Calculated properties

We ran r2SCAN+rVV10 on As(0001) deposited on Cu2HgGeS4(110) (remark: this method failed a lab check: work of separation) and found that its ideal work of separation (W_sep) is 0.355 J m-2.
When TaSi2 deposited on AlP(001) is calculated with r2SCAN with HSE06 band edges (remark: this method failed a lab check: a barrier's change between two contacts on one III–V crystal; this method failed a lab check: a barrier's change between two nitrides or other such compounds on Si or Ge), the electron Schottky barrier is 0.778 eV and the hole Schottky barrier is 1.48 eV.
When MgAl2Se4(0001) with a TiTe2(0001) overlayer is calculated with r2SCAN+rVV10 with HSE06 band edges (remark: this method failed a lab check: a barrier's change between two metals on one substrate), the electron Schottky barrier is 1.50 eV and the hole Schottky barrier is 0.458 eV.
We ran r2SCAN+rVV10 on P63/mmc Tl(0001) on P63/mmc WS2(0001) and found that its shortest interfacial contact distance is 3.20 Å and its interface dipole Δ is -0.742 eV.
We ran r2SCAN+rVV10 on Bi2Al4O9(010) deposited on CuAlS2(101) and found that its ideal work of separation (W_sep) is 0.572 J m-2, its shortest interfacial contact distance is 1.76 Å and its interface dipole Δ is -1.57 eV.
When Sc2Te3(001) deposited on Xe(110) is calculated with r2SCAN+rVV10, the ideal work of separation (W_sep) is 0.242 J m-2, the shortest interfacial contact distance is 3.39 Å and the interface dipole Δ is 0.801 eV.
When CsHgF3(100)/BaSiF6(11-20) is calculated with r2SCAN+rVV10 with HSE06 band edges, the valence band discontinuity ΔEv (positive if higher in CsHgF3) is 2.94 eV and the conduction band discontinuity ΔEc (positive if higher in CsHgF3) is -5.04 eV.
We ran DFT (r2SCAN) on the (100) face of D03 Fe3Ga and found that its surface energy γ is 2.07 J m-2.
When a PdSe2/In2Se3-tet heterobilayer is calculated with r2SCAN+rVV10 with HSE06 band edges (remark: this method failed a lab check: barrier for holes), the valence band discontinuity ΔEv (positive if higher in In2Se3-tet) is 0.424 eV.
We ran r2SCAN+rVV10 on Fm-3m Au(111) on R-3c LaAlO3(11-20) (remark: this method failed a lab check: work of separation) and found that its ideal work of separation (W_sep) is 0.815 J m-2.
We ran r2SCAN+rVV10 on Ni2Si(001) deposited on TiSi(110) and found that its ideal work of separation (W_sep) is 3.78 J m-2, its shortest interfacial contact distance is 2.19 Å and its contact potential is 0.639 eV.
We ran r2SCAN+rVV10 with HSE06 band edges on Pm-3m LuMg(100) on I-42d ZnGeAs2(100), fit 2 (remark: this method failed a lab check: a barrier's change between two metals on one substrate) and found that its electron Schottky barrier is 0.487 eV and its hole Schottky barrier is 0.534 eV.
We ran DFT (r2SCAN) on Ag2InGaS4 [I-4] and found that its ΔEf is -0.60 eV per atom.
When KO(111) deposited on hexagonal MoTe2(0001), coincidence cell 2 is calculated with r2SCAN+rVV10, the ideal work of separation (W_sep) is 0.297 J m-2, the shortest interfacial contact distance is 3.47 Å and the interface dipole Δ is -2.09 eV.
We ran r2SCAN+rVV10 with HSE06 band edges on Cu2ZnGeSe4(001)/WSe2(0001) and found that its valence band discontinuity ΔEv (positive if higher in Cu2ZnGeSe4) is 0.350 eV and its conduction band discontinuity ΔEc (positive if higher in Cu2ZnGeSe4) is -0.270 eV.
Experiment gives CaZnOS (P63mc) a density of 3.66 g/cm³ (hexagonal, calculated from lattice parameters). When CaZnOS [P63mc] is calculated with DFT (r2SCAN), the crystal density is 3.69 g/cm3, the decomposition energy ΔEd (compound minus competing phases) is 5 meV/atom and the cohesive energy Ec is 4.43 eV per atom.
When a BN/CdPSe3 heterobilayer is calculated with HSE06 with r2SCAN's spin-orbit shift, the computed band gap of CdPSe3 is 2.37 eV and the computed band gap of BN is 5.65 eV.
When the Sn/a-HfO2 interface is calculated with DFT (r2SCAN) (remark: a learned potential made the glass), the work function Φ of the detached electrode is 4.23 eV and the work per unit area to separate the interface without relaxation is 0.501 J m-2.
When HoAs(100) deposited on SrIn2P2(0001) is calculated with r2SCAN+rVV10 (remark: this method failed a lab check: work of separation), the ideal work of separation (W_sep) is 1.17 J m-2.
We ran r2SCAN+rVV10 on ZnO(11-20) deposited on K2HgO2(001) and found that its ideal work of separation (W_sep) is 0.850 J m-2, its shortest interfacial contact distance is 2.22 Å and its interface dipole Δ is 4.19 eV.
We ran r2SCAN+rVV10 on FeSi(100) deposited on Hf2N2S(0001) and found that its ideal work of separation (W_sep) is 2.48 J m-2, its shortest interfacial contact distance is 1.84 Å and its interface dipole Δ is -0.290 eV.
When amorphous Si0.5Ti0.5O1.71N0.19 on 4H-SiC is calculated with r2SCAN with hybrid band edges (remark: a learned potential made the glass; this method failed a lab check: barrier for electrons), the conduction-band offset ΔEc (Si0.5Ti0.5O1.71N0.19 minus 4H-SiC) is 0.677 eV.
When cubic NbN(100) deposited on CaGa2As2(11-20) is calculated with r2SCAN+rVV10, the shortest interfacial contact distance is 2.62 Å and the interface dipole Δ is -0.542 eV.
We ran HSE06 + spin-orbit coupling on the ZnSTe (31.25% Te)/Ge interface grown on GaAs(110) and found that its valence band discontinuity ΔEv (positive if higher in ZnS0.6875Te0.3125) is -1.17 eV, its computed band gap of ZnS0.6875Te0.3125 is 1.95 eV and its computed band gap of Ge is 0.711 eV.
We ran r2SCAN+rVV10 with HSE06 band edges on Th2N2Te(103) with a Ti2AlC(0001) overlayer (remark: this method failed a lab check: a barrier's change between two metals on one substrate) and found that its electron Schottky barrier is 0.290 eV and its hole Schottky barrier is 1.76 eV.
When B6As(10-11)/RbO(001), coincidence cell 2 is calculated with r2SCAN+rVV10 with HSE06 band edges, the valence band discontinuity ΔEv (positive if higher in B6As) is -1.11 eV and the conduction band discontinuity ΔEc (positive if higher in B6As) is -1.21 eV.
We ran r2SCAN+rVV10 on orthorhombic BiVO4(010) deposited on cubic ZnS(110) and found that its ideal work of separation (W_sep) is 0.447 J m-2, its shortest interfacial contact distance is 2.03 Å and its interface dipole Δ is -0.287 eV.
We ran r2SCAN+rVV10 on ZrN(100) deposited on CuS(0001) and found that its ideal work of separation (W_sep) is 2.32 J m-2, its shortest interfacial contact distance is 2.14 Å and its contact potential is -3.48 eV.
We ran r2SCAN with HSE06 band edges on YSi deposited on BAs(001) (remark: this method failed a lab check: a barrier's change between two contacts on one III–V crystal; this method failed a lab check: a barrier's change between two nitrides or other such compounds on Si or Ge) and found that its electron Schottky barrier is 0.985 eV and its hole Schottky barrier is 0.776 eV.
When Fm-3m Cs2PbCl6(110) on P4/nmm AgLaOS(001), fit 2 is calculated with r2SCAN+rVV10 with HSE06 band edges, the valence band discontinuity ΔEv (positive if higher in Cs2PbCl6) is -2.30 eV and the conduction band discontinuity ΔEc (positive if higher in Cs2PbCl6) is -2.27 eV.
We ran DFT (r2SCAN) on Mn4CoNi3Ge4 [Pm] (remark: the magnetic order is undecided) and found that its largest site-resolved magnetic moment is 3.69 μB, its Js is 0.00 T, its magnitude of the spin polarization at the Fermi level is 0.00 % and its energy of the lowest non-ferromagnetic order relative to the ferromagnetic state is -1 meV per magnetic atom.
When Fm-3m Cs2TeCl6(111) on P63mc ZnS(10-10) [4H polytype] is calculated with r2SCAN+rVV10 with HSE06 band edges, the valence band discontinuity ΔEv (positive if higher in Cs2TeCl6) is -1.30 eV and the conduction band discontinuity ΔEc (positive if higher in Cs2TeCl6) is -1.56 eV.